* bare W(110), reaction AlMe3 → AlMe2* + Me* (AlMe3 = trimethylaluminium) at a full inhibitor layer of aniline (bound by aniline → C6H6N* + ½ H2; 2.7 per nm²), less one molecule per cell,, 1.48 nm² cell, gas at 10 Pa: transition-state theory on rev-vdW-DF2//r2SCAN+rVV10 (remark: not checked against measurements; with estimated vibrations) Arrhenius activation energy for reaction from the adsorbed state (250 °C) 0.13 eV, lg(k/s⁻¹) for the reaction starting from the adsorbed state, 250 °C 11.8, lg(k_rev/s⁻¹), T = 250 °C 9.7, log10 of the forward turnover frequency in s⁻¹ at 250 °C, neglecting the reverse reaction 4.4
* clean TiN(100), reaction ZrCl4 → ZrCl3* + Cl* at a full inhibitor layer of aniline (bound by aniline → C6H6N* + ½ H2; 4.5 per nm²), 1.78 nm² cell, gas at 10 Pa: transition-state theory on rev-vdW-DF2//r2SCAN+rVV10 (remark: not checked against measurements; from a constrained structure, not a true saddle; other bonds change too; the inhibitors move aside, over an unknown barrier; the top may be a constrained point on the way into the layer; with estimated vibrations) lg(k/s⁻¹) for the reaction starting from the adsorbed state, 250 °C -3.0
* hydroxylated monoclinic HfO2(-111), with 2.3 terminal OH and 2.3 bridging OH per nm², reaction O-H* + HfCp(NMe2)3 → O-Hf(NMe2)3* + CpH (HfCp(NMe2)3 = (cyclopentadienyl)tris(dimethylamido)hafnium), 1.31 nm² cell, gas at 10 Pa: transition-state theory on r2SCAN+rVV10 (remark: this method missed its lab check on sticking probabilities; a lower path may exist; with estimated vibrations) log10 of net reaction events per site per second at 150 °C, disregarding competing reactions 2.2, log10 of net reaction events per site per second at 250 °C, disregarding competing reactions 1.0, log10 of net reaction events per site per second at 350 °C, disregarding competing reactions 0.1, log10 of net reaction events per site per second at 450 °C, disregarding competing reactions -0.4
* amorphous SiO2 surface with an OH density of 4.1 nm⁻², (cyclopentadienyl)tris(dimethylamido)hafnium adsorbed on a full inhibitor layer of CF3COOH (bound by CF3COOH + OH* → C2O2F3* + H2O; 3.4 per nm²), less one molecule per cell,, 1.45 nm² cell: r2SCAN+rVV10 (remark: not checked against measurements; one patch of a glass that a learned potential made; the slab has a lower form) adsorption energy of the intact molecule, negative when bound -0.80 eV